DFT results

* interstitial O2 molecule in amorphous In-Ga-Zn oxide (In:Ga:Zn = 1:1:2), site beside a cavity, triplet O2 when q = 0, no metal–O bond at either end: HISS (remark: a learned potential made the glass; not checked against measurements, and a related check on crystals missed; one site in one model) effective correlation energy U 0.16 eV
* substitutional fluorine impurity (F_O) in amorphous In-Ga-Zn-O of composition In:Ga:Zn = 5:1:6, O site, original bond lengths 1.90 Å (Ga), 1.97 Å (Zn), 2.11 Å (In), 2.12 Å (Zn): r2SCAN meta-GGA (remark: a learned potential made the glass; not checked against measurements; one site in one model; in a larger cell the conduction band may take its electrons; includes a lasting rearrangement of the glass) E_CBM - E(-/+) -1.35 eV